Simulation summary

Within hybrid DFT (HSE06), Na3PO4 (I-42m) is found to have a calculated min. direct gap of 5.825 eV.
KRb3Cl4F4 (Amm2) was studied in M08-HX, where its calculated VBM–CBM gap equals 7.76 eV.